First-principles data

SiHMe3 adsorbed on Si(100)-(2×1), with one F on each dimer atom, coverage 0.85 per nm², reacted: split into SiC3H9F (with F from the surface, unbound) and H (on Si), 1 Si-H bond opened by ωB97M-V//r2SCAN+rVV10 (remark: not checked against measurements; other products may be lower) → reactive adsorption energy from the gas (negative if exothermic) -1.17 eV
α-B in R-3m by rev-vdW-DF2 → shortest B-B distance 1.666 Å
gaseous SiF(OH)3, name: fluorotrihydroxysilane by ωB97M-V without VV10//ωB97X-D3(BJ) (remark: not checked against measurements) → mean static electronic polarizability 5.24 Å³
Ge in Fd-3m, (111) cleavage through a layer of interstitial H, hydrogen sheet of 14.31 atoms per nm², i.e. 2 per primitive 1×1 cell, uncharged cell, split between atomic planes separated by 2.46 Å, surface then relaxed with the hydrogen on it by r²SCAN (remark: may be a surface state) → depth of the highest filled level below the vacuum level (of the face with H) 4.47 eV
a-SiO2 slab with 4.1 surface OH per nm², tetrakis(dimethylamido)hafnium adsorbed on a full inhibitor layer of HCOOH (bound by HCOOH + OH* → CHO2* + H2O; 4.1 per nm²), less one molecule per cell,, supercell area of 1.45 nm² by HSE06-D3(BJ)//r2SCAN+rVV10 (remark: not checked against measurements; one patch of a glass that a learned potential made; the slab has a lower form) → molecular adsorption energy (negative if bound) -0.98 eV
gas-phase dissociative electron attachment e⁻ + RhCp(N2) → RhCp⁻ + N2 by PBE0-D3(BJ)//ωB97X-D3(BJ) (remark: not checked against measurements; a ground state's spin is unsure) → thermochemical threshold energy at 0 K 0.29 eV
Au4 cluster on Cu(100), prior to any reaction with the substrate by RPBE (remark: the same calculation in r2SCAN+rVV10 missed its lab check; a larger cell may hold a lower, longer shape) → energy of the heaped or upright form less the flat-lying form 0.75 eV
zinc-blende GaSb in F-43m, Er on Ga's site by HSE → distance from the Er atom to its nearest neighbour, Sb (charge 0) 2.92 Å, displacement of the Er atom from the lattice site (charge 0) 2.27 Å
slab model of the orthorhombic Pbcn ZrO2 (001) surface (free-standing, 2 cation layers), indices based on a 5.0 × 5.6 × 5.2 Å unit cell, bare surfaces by r2SCAN+rVV10 (remark: not checked against measurements; the Pbcn crystal isn't quite a minimum; the film left that phase as it relaxed, and what it became depends on the search) → mean cation Bader charge in cation layer 1 (counted from the surface, mean of both faces) 2.61 e
monoclinic (P21/c) ZrO2 with Y on 6.25% of the cation sites, compensating vacancies on 1.56% of the O sites and uncompensated vacancies on 3.12% of the O sites, stress-free, one quasi-random Zr30Y2O61 cell by r²SCAN (remark: not checked against measurements) → mean static permittivity (at fixed strain) 19.8, mean optical permittivity 5.16, lowest principal static permittivity (at fixed strain) 16.8, middle principal static permittivity (at fixed strain) 20.3, highest principal static permittivity (at fixed strain) 22.4
3C-SiC (space group F-43m) doped with 1.8×10²¹ cm⁻³ Te occupying 3.7% of the Si sites, neutral dopant in a -43m configuration, repeated periodically, cell clamped at the dopant-free r2SCAN lattice, SO coupling ignored by LAK on r2SCAN geometries (remark: not checked against measurements; another form is close in energy, and other methods may prefer it) → shift of the valence band edge on doping (aligned at the host's cores) -0.115 eV, spectral weight kept by the valence band edge 98 %, share of the valence band edge on Te 0.8 %, shift of the conduction band edge on doping (aligned at the host's cores) -0.342 eV, spectral weight kept by the conduction band edge 97 %, share of the conduction band edge on Te 15 %
fluorinated (10-10)-oriented wurtzite ZnO, fluorine areal density 11.9×10¹⁴ cm⁻², ligand transfer F* + HCl → Cl* + HF, which hands Cl to a top Zn atom (originally bonded to 4 F and 1 O), cell area 1.34 nm² by HSE06-D3(BJ)//r2SCAN+rVV10 (remark: not checked against measurements; includes a rearrangement after desorption; the surface is metastable, as it has a lower form) → desorption energy of the gaseous product -0.12 eV
amorphous InGaZnO4 with a low mass density of 4.75 g cm⁻³, In atom (bonded to 5 O at 2.09 to 2.18 Å), pristine structure from quench run 6 by LAK on r2SCAN geometries (remark: such values missed their lab check, which had only other elements; a learned potential made the glass) → quadrupole coupling C_Q of ¹¹⁵In 115 MHz
free-standing Hf0.5Zr0.5O2 slab (parent phase: tetragonal P42/nmc, orientation: (112), cation layers: 10), indices defined for lattice constants 3.6, 3.6, 5.2 Å, hafnium and zirconium occupying alternate planes, nothing adsorbed by r2SCAN+rVV10 (remark: not checked against measurements) → energy of the crystal that it was cut from relative to the bulk monoclinic (P21/c) phase 94.9 meV per cation
aqueous cleavage of the Si-Si bond of SiH-Si at a corner of a ten-atom cage cut from silicon and capped with H, as on a (111) face (a cluster model of silicon) by F⁻, 3 extra explicit H2O, [etchant] = 1 M, associative pathway by ωB97M-V/SMD//B3LYP-D4 (remark: this method missed its lab check; the change with temperature is unreliable) → Gibbs energy barrier at 80 °C (largest rise from the reactants or any minimum reached first) 114.5 kJ/mol, log10 of the Eyring rate per bond in s⁻¹ (80 °C, 1 mol/L of etchant) -4.1
the reaction CH2OH* → CH2* + OH* on Si-terminated IrSi(011) (axes b < a < c) by RPBE//rev-vdW-DF2 (remark: not checked against measurements) → reaction energy (each species adsorbed separately) -1.41 eV
a-Al2O3 slab with 7.2 surface OH per nm², reaction InMe3 → InMe2* + Me* (InMe3 = trimethylindium), supercell area of 1.11 nm² by HSE06-D3(BJ)//r2SCAN+rVV10 (remark: not checked against measurements; one patch of a glass that a learned potential made; the slab has a lower form) → reaction energy (from the separated reactants to the adsorbed products, with the surface annealed) -1.42 eV
Al2Y in Fd-3m, yttrium self-interstitial (Y(i)) by GGA-PBEsol (remark: the same calculation in r2SCAN missed its lab check on diffusion in compounds; its lowest form is Y on Al's site plus Al interstitial; a lower path may exist) → migration barrier 1.37 eV, activation energy of diffusion, formation plus migration (stoichiometric crystal at 300 °C) 5.97 eV, migration barrier counted from the lowest metastable state on its path 0.21 eV
bare RuAl(110) surface, surface Ru atom (bonded to H, 6 Al and 4 Ru; 0.1 Å above the adsorbate-free surface's top heavy atom) beside reacted MeSH (split into CH3S (on Ru) and H (on Ru)), adsorption density 1.00 nm⁻² by r2SCAN+rVV10 (remark: other products may be lower) → bond length Ru-H 1.84 Å, shortest bond length Ru-Al 2.57 Å, longest bond length Ru-Al 2.62 Å, shortest bond length Ru-Ru 2.97 Å, longest bond length Ru-Ru 3.04 Å
Cu2O(100) slab with 5.6 bridge-bonded OH per nm² (native Cu oxide model), reaction Mo(NtBu)2(NMe2)2 → Mo(NtBu)2(NMe2)* + NMe2* (with further changes of bonds; Mo(NtBu)2(NMe2)2 = bis(tert-butylimido)bis(dimethylamido)molybdenum), supercell area of 1.43 nm² by rev-vdW-DF2//r2SCAN+rVV10 (remark: r2SCAN+rVV10 missed its lab check on barriers; a lower path may exist) → activation barrier (from the adsorbed state) 1.08 eV, transition-state energy (relative to the separated reactants) 0.06 eV
bare W(110), MoOCl4 adsorbed on a full inhibitor layer of acetic acid (bound by AcOH → C2H3O2* + ½ H2; 7.4 per nm²), 1.48 nm² cell, gas at 10 Pa by transition-state theory on optB88-vdW//r2SCAN+rVV10 (remark: not checked against measurements; each molecule is taken to wait as the bound ion; the adsorbed precursor is ionized, so this holds only at about one per cell; with estimated vibrations) → log10 of the equilibrium fractional coverage by the intact molecule, ignoring reactions (400 °C) 0.0
solution-phase oxidation by HO2⁻ of the Si–Si linkage in SiH2(OH)–SiH2F (a cluster mimicking silicon, with water as solvent), reactants plus 3 explicit H2O, etchant conc. 1 M, multistep oxidative route by ωB97M-V/SMD//B3LYP-D4 (remark: this method missed its lab check) → Gibbs energy barrier at 25 °C (largest rise from the reactants or any minimum reached first) 27.8 kJ/mol, log10 of the Eyring rate per bond in s⁻¹ (25 °C, 1 mol/L of etchant) 7.9
wz-GaN with a cation-site Sc concentration of 25%, (0001) layer biaxially strained by -1%, one Ga36Sc12N48 quasirandom cell, no configurational averaging by GGA-PBEsol (remark: not checked against measurements) → static permittivity perpendicular to c (at fixed strain) 10.78, static permittivity along c (at fixed strain) 12.71
loss of one H atom from adsorbed H2O to the Mo(110) surface, leaving OH* and H*, at an oxygen precoverage of 8.0 atoms per nm², A = 1.12 nm² by RPBE//rev-vdW-DF2 (remark: the barrier may be too high, as the path starts above the reactants' lowest state) → activation barrier from the adsorbed reactant 0.92 eV, reverse activation barrier from the separately adsorbed products 1.52 eV, energy of the transition state less that on the clean surface, both relative to the gas 0.39 eV